DFT results

We ran r2SCAN on Ca2InAlS5 (space group Cmc21) and found that its effective e33 along the optimum direction is 0.74 C/m2, its effective d33 along the optimum direction is 9.4 pC/N, its largest shear piezoelectric strain coefficient is 13.5 pC/N, its magnitude of the hydrostatic piezoelectric coefficient dh is 12.4 pC/N, its longitudinal g_max is 59.7 mV m/N and its largest electromechanical coupling k_t² is 4.8 %.
When electrons in GaTeCl (space group Pnnm) is calculated with HSE06+SOC, the Seebeck coefficient at 600 K and a carrier concentration of 1e+18 cm⁻³ is -656 uV/K, the Seebeck coefficient at 600 K and a carrier concentration of 1e+19 cm⁻³ is -458 uV/K, the Seebeck coefficient at 600 K and a carrier concentration of 1e+20 cm⁻³ is -264 uV/K and the Seebeck coefficient at 600 K and a carrier concentration of 1e+21 cm⁻³ is -98 uV/K.
When p-type carriers in tetragonal La₂GeWO₈ (space group I4̄) is calculated with r²SCAN+SOC (remark: The holes are so heavy that they may hop rather than move in bands, which the calculation assumes), the Seebeck coefficient at 300 K and a carrier concentration of 1e+18 cm⁻³ is 780 uV/K, the Seebeck coefficient at 300 K and a carrier concentration of 1e+19 cm⁻³ is 581 uV/K, the Seebeck coefficient at 300 K and a carrier concentration of 1e+20 cm⁻³ is 383 uV/K and the Seebeck coefficient at 300 K and a carrier concentration of 1e+21 cm⁻³ is 188 uV/K.
When low-temperature TiNaSi₂O₆ pyroxene (absolute temperature 300 K) is calculated with r²SCAN+U, the lattice contribution to the thermal conductivity parallel to a is 8.1 W/m-K, the b-axis lattice thermal conductivity is 4.8 W/m-K and the lattice thermal conductivity κl in the c direction is 4.7 W/m-K.
When rhombohedral InZn₂SbO₆ (space group R3) is calculated with r2SCAN, the constant-volume specific heat capacity at 298 K is 0.418 J/g·K.
When orthorhombic AlY₂Si₂ (space group Immm) is calculated with r2SCAN, the Tc with μ* = 0.10 is 0.87 K and the Tc with μ* = 0.16 is 0.00 K.
When CB electrons in orthorhombic RbSr₄B₃O₉ (space group Ama2) is calculated with HSE06+SOC, the maximum power factor divided by relaxation time at 300 K is 2.8 ×10¹⁰ W/(m K² s), the maximum power factor divided by relaxation time at 600 K is 8.0 ×10¹⁰ W/(m K² s) and the maximum power factor divided by relaxation time at 900 K is 14 ×10¹⁰ W/(m K² s).
We ran r2SCAN on GdCuO3 (space group Pnma) (at 600 K) and found that its percentage ratio of third-order to harmonic forces under classical thermal sampling is 23, its percent 4-phonon contribution to τ⁻¹ of heat-carrying phonons is 8 and its percentage of lattice thermal conductivity from wave-like tunnelling is 9.
When rhombohedral cobaltous carbonate (CoCO₃) (space group R3̄c) is calculated with r²SCAN+U, the linear thermal expansion coefficient αa at 300 K is 4.6 ×10⁻⁶ K⁻¹, the coefficient of linear thermal expansion (CLTE) parallel to b at 300 K is 4.6 ×10⁻⁶ K⁻¹ and the αc(300 K) is 21.0 ×10⁻⁶ K⁻¹.
When cubic Ba₄O₃ (space group P4̄3m) is calculated with r²SCAN+rVV10 and r²SCAN (remark: signs depend on the cell's orientation), the piezoelectric strain tensor component d14 is -7.1 pC/N.
We ran r²SCAN+U on monoclinic MnLaO₄ (space group P2₁/c) and found that its rms vibrational amplitude of La in the a direction at 298 K is 0.080 Å, its √⟨u_b²⟩ of La at 298 K is 0.078 Å, its √⟨u_c²⟩ of La at 298 K is 0.079 Å, its rms vibrational amplitude of Mn in the a direction at 298 K is 0.069 Å, its √⟨u_b²⟩ of Mn at 298 K is 0.076 Å and its √⟨u_c²⟩ of Mn at 298 K is 0.077 Å.
When p-type carriers in monoclinic Mg(ClO₃)₂·2H₂O (space group P2₁/c) is calculated with HSE06+SOC, the maximum power factor divided by relaxation time at 300 K is 13 ×10¹⁰ W/(m K² s), the maximum power factor divided by relaxation time at 600 K is 22 ×10¹⁰ W/(m K² s) and the maximum power factor divided by relaxation time at 900 K is 22 ×10¹⁰ W/(m K² s).